First-principles data

r²SCAN run on ordered CaGe0.5Si0.5 (space group No. 11) finished: theoretical VBM–CBM gap = 0.00 eV
r²SCAN run on LaBiCu2O2S2 (space group P4mm) finished: principal component of the electric field gradient at the oxygen site = -5.51 ×10²¹ V/m², EFG asymmetry (O) = 0.90, O quadrupolar coupling magnitude = 3.41 MHz, highest O NQR frequency = 0.916 MHz
r²SCAN run on Cs6 Ga1 K3 Sb4 (space group No. 194) finished: band gap E_g neglecting spin-orbit coupling (r2SCAN) = 1.10 eV
r²SCAN run on Cu2 F6 Ge1 (space group No. 136) finished: 400–700 nm absorption cross section per volume of a sphere in water in the small-particle limit = 6.3 μm²/μm³, 700–1350 nm absorption cross section per volume of a sphere in water in the small-particle limit = 3.0 μm²/μm³
r²SCAN+rVV10 run on C14H20Cl2N2Na2O7S2 (space group No. 5) finished: C46 = 0.3 GPa
HSE run on S (space group Cc) finished: theoretical minimum direct band gap = 3.26 eV, theoretical band gap with SOC = 2.91 eV; vs experimental value: S (orthorhombic, Fddd): band gap 2.6 eV
HSE run on Cl4 Cs2 Cu1 (space group No. 62) finished: theoretical minimum direct band gap = 2.55 eV
r²SCAN run on Mn3 Nb1 Rh4 (space group No. 123) finished: unscreened Drude ħω_p = 2.91 eV, smallest eigenvalue of the unscreened plasma frequency tensor = 2.19 eV, lowest plasmon frequency = 9.54 eV, solar-weighted absorptance of an optically thick sample = 41 %, light transmittance τ_v of a 10 nm layer = 17 %, energy width ΔE of the hyperbolic window = 0.00 eV
r²SCAN run on Al9 Co3 U2 (space group No. 63) finished: size of the spin moment per uranium atom with spin-orbit interaction included = 1.98 Bohr magnetons
r²SCAN run on LaPtIn3 (space group I4mm) finished: real part of the dielectric function at 633 nm = -2.2, imaginary part of the dielectric constant at a wavelength of 633 nm = 18
HSE run on Rb3Au3As2 (space group R-3m) finished: theoretical VBM–CBM gap = 1.69 eV
r²SCAN+rVV10 run on Ba2SbO2SBr (space group P21/m) finished: principal component of the electric field gradient at the bromine site = -1.77 ×10²¹ V/m², EFG asymmetry (Br) = 0.86, Br quadrupolar coupling magnitude = 13.2 MHz, highest Br NQR frequency = 7.38 MHz